InScO$_3$ (indium scandium oxide) (space group No. 194) (keeping the InAlO$_3$ lattice) was studied in r²SCAN+rVV10, where its calculated smallest direct gap equals 4.047 eV. Within PBEsol, intermetallic Cu$_2$InSn (space group No. 123) is found to have a density of 8.554 g/cm³, a mean distance to the nearest neighbour of 2.839 Å, a lattice constant a of 4.477 Å, a lattice constant c of 3.493 Å and a mean distance from the Cu site to its 12 nearest neighbours of 2.948 Å. Within LDA, WMo$_2$VS$_8$ (tungsten molybdenum vanadium sulfide) (space group No. 25) is found to have a volume of 16.6 Å³/atom. ZrMoIr$_2$Si$_2$ (zirconium molybdenum iridium silicide) (space group No. 26) (under an applied pressure of 8 GPa) was studied in LDA (VWN), where its density of states within about 0.4 eV of the Fermi level equals 0.491 states/eV per atom. Within PBE, CuAu-I ordered InGaAs2 (space group P-4m2) is found to have a bulk modulus of 54 GPa. Within r2SCAN, Sc$_2$GaN$_3$ (scandium gallium nitride) (space group No. 139) is found to have a hole mass (harmonic mean over directions) of 0.367 m_e, a shear modulus (Hill average) of 146.5 GPa, a Young's modulus (Hill average) of 356.4 GPa, an elastic constant C11 of 421.1 GPa and an elastic constant C12 of 59.20 GPa. Within r2SCAN, Ti$_2$BiAlO$_6$ (titanium bismuth aluminum oxide) (space group No. 123) (under an applied pressure of 7.5 GPa) is found to have a volume of 11.5 Å³/atom. Within PBE, B2 NiAl (space group No. 221) (under biaxial strain of +1% in the (001) plane) (remark: without LO-TO splitting) is found to have a highest zone-center phonon frequency of 287 cm-1. Within PBEsol, Co2Pd2Mn (space group R3m) (+2.4% biaxial strain in the (0001) plane) is found to have a lattice constant a of 2.732 Å, a lattice constant c of 30.64 Å, a density of 9.699 g/cm³, a mean distance to the nearest neighbour of 2.502 Å, a shortest distance from Co to its first shell of neighbours of 2.398 Å and a longest distance from Co to its first shell of neighbours of 2.732 Å. La$_2$LuTaO$_7$ (lanthanum lutetium tantalum oxide) (space group No. 65) was studied in r2SCAN, where its lattice constant a equals 7.451 Å, its lattice constant b equals 10.99 Å, its lattice constant c equals 3.908 Å, its density equals 7.738 g/cm³ and its mean distance to the nearest neighbour equals 2.148 Å. ZnPtO3 (space group Cmcm) was studied in PBE, where its formation energy equals -0.76 eV/atom. GaLuO$_3$ (gallium lutetium oxide) (space group No. 194) was studied in HSE06, where its calculated smallest direct gap equals 2.703 eV.